First-principles data

r2SCAN+U+rVV10 run on MnWO4 (No. 13) finished: formation energy from the elements = -2.26 eV per atom [experiment: formation enthalpy -1305 kJ/mol (monoclinic, 298 K)]
r²SCAN run on In2Ti2O7 (No. 12) finished: formation energy from the elements = -2.62 eV per atom
r²SCAN run on YCuAl (No. 189) finished: formation energy from the elements = -0.49 eV per atom
r²SCAN run on Ti4MoC4N (R-3m) finished: formation energy from the elements = -1.00 eV per atom